Simulation summary

At the HISS + transition-state theory with a kT/h prefactor level, a regular Si-O bond near the HfSiO₄/Si(001) interface (0.1 Å into the Si from interface 1, the upper (001) face of Si against HfSiO4, total charge 0, reaction: among the atoms of Si-O + H2O, a step that breaks O-H and forms Si-O and O-H) (remark: one path at one site in one model; a more direct path may be much lower; not checked against measurements) shows a log10 of the ZPE-corrected forward rate constant in s⁻¹ at 125 °C of -7.6, a log10 of the ZPE-corrected forward rate constant in s⁻¹ at 400 °C of 1.0, a common logarithm of the zero-point-corrected back-reaction rate in s⁻¹ at 125 °C of 8.3 and a common logarithm of the zero-point-corrected back-reaction rate in s⁻¹ at 400 °C of 10.4. At the HISS + transition-state theory with a kT/h prefactor level, a near-interface O vacancy in polar-face SiO₂/4H-SiC interface model 3 (5.6 Å into the amorphous SiO2 from interface 1, the Si face, (0001), of 4H-SiC against SiO2, total charge 0, reaction: Si-Si + H2 → Si-H + H-Si) (remark: one path at one site in one model; may include a change elsewhere in the stack; not checked against measurements) shows a log10 of the ZPE-corrected forward rate constant in s⁻¹ at 125 °C of -12.7, a log10 of the ZPE-corrected forward rate constant in s⁻¹ at 400 °C of -2.0, a common logarithm of the zero-point-corrected back-reaction rate in s⁻¹ at 125 °C of -33.2 and a common logarithm of the zero-point-corrected back-reaction rate in s⁻¹ at 400 °C of -14.1.